Computed values

Q: What does DD-PBE0 on HSE06 geometries give for Ti on Ga's site next to interstitial H in beta-Ga2O3 (C2/m) (charge +1, spin 1/2, on the Ga site with 6 O at a mean 2.00 Å, about C1 symmetry, nucleus: Ga with 4 O at 1.83 to 1.88 Å, 3.46 Å from the atom with the most spin) (remark: rough, as it's sensitive to the k-mesh; the isotropic part lacks core polarization)?
A: The isotropic ⁶⁹Ga hyperfine coupling a is 16.0 MHz and the axial ⁶⁹Ga hyperfine coupling b (A∥ = a + 2b) is 0.74 MHz.

Q: What does ωB97X-D3(BJ) give for gaseous Ti(OMe)4(AsH3)⁺ (doublet, in loosely held pieces, cation of: (arsine)tetramethoxotitanium)?
A: The Hirshfeld charge on the Ti atom is 0.71 e and the Hirshfeld spin population on the Ti atom is 0.00.

Q: What does r2SCAN ΔSCF give for a Ga atom (with a share of the trapped electrons; neighbours O at 1.81, 1.89 and 1.91 Å; nearest metal In at 2.48 Å; 2.23 Å from the defect) at an O vacancy holding one H (charge -1; as H on metal; the missing O was bonded to 1 In and 2 Ga; nearest metals In at 1.8 Å, Ga at 2.0 Å, Ga at 2.2 Å, Ga at 3.3 Å and Ga at 3.5 Å) in amorphous In-Ga oxide (In:Ga = 1:5) (remark: not checked against measurements; a learned potential made the glass; metals trap two of the electrons, and in HSE06 such forms are almost never as stable as charge +1; without the cell's charged background, about 0.2 eV higher per unit of positive charge)?
A: The core-level Ga 2p binding-energy shift (relative to its element's mean in the defect-free film) is -0.51 eV.

Task: estimate the r2SCAN+rVV10 result for the band of the O-H stretch of hydrogen-bonded OH bonded to Ga and In (the lower in wavenumber of 2 such; one mode per cell) at the reacting site after the step O-H* + MoO2Cl2 → O-MoO2Cl* + HCl on a-InGaZnO₄ surface at a coverage of 6.9 OH/nm² (slab model with a cell area of 1.2 nm²) (remark: one small patch, and a learned potential made the glass; the product may have lower forms).
Answer: mean length of the stretching bonds 0.987 Å, Cartesian force constant between the bond's two atoms (along the bond) 38.0 eV/Å² and hydrogen-bond length from H to O 1.75 Å